Simulation summary

| Formula | Space group | Method | Result |
|---|---|---|---|
| Ni25Si9 | P-3 | r2SCAN | PDOS(E_F) of nickel 3d orbitals per eV per atom of Ni 0.59; PDOS(E_F) of silicon 3p orbitals per eV per atom of Si 0.28 |
| Ca2AlSi2 | Immm | r2SCAN | PDOS(E_F) of calcium 3d orbitals per eV per atom of Ca 0.36; PDOS(E_F) of aluminum 3p orbitals per eV per atom of Al 0.25; PDOS(E_F) of silicon 3p orbitals per eV per atom of Si 0.25 |
| Mg₈IrBi₂ | C2/m, monoclinic | r2SCAN | PDOS(E_F) of iridium 5d orbitals per eV per atom of Ir 0.21; PDOS(E_F) of bismuth 6s orbitals per eV per atom of Bi 0.019; PDOS(E_F) of bismuth 6p orbitals per eV per atom of Bi 0.32 |
| ScAgIn | P-62m | r2SCAN | PDOS(E_F) of scandium 3d orbitals per eV per atom of Sc 0.76; PDOS(E_F) of silver 4d orbitals per eV per atom of Ag 0.052; PDOS(E_F) of indium 5s orbitals per eV per atom of In 0.025; PDOS(E_F) of indium 5p orbitals per eV per atom of In 0.16 |